Computed values

r²SCAN+rVV10 run on amorphous SiO2 with 4.1 OH per nm², etch step (*O)2SiF2 + CH2F2(g) → (*O)SiF3 + *OCH2F (CH2F2 breaking the Si-O back bond; once the site has reacted with 1 HF), at the Si that starts bonded to F at 1.57, F at 1.58, O at 1.60 and O at 1.61 Å, whose 1.61 Å bond breaks, 1.45 nm² cell (remark: one patch of a glass that a learned potential made; one site of one small amorphous model; the surface is metastable, as it has a lower form; charges from the smooth valence density) finished: Bader charge of the reacting Si atom at the transition state = 3.29 e, Bader charge of the reacting O atom at the transition state = -1.53 e, Bader charge of the reacting C atom at the transition state = 0.79 e, Bader charge of the reacting F atom at the transition state = -0.81 e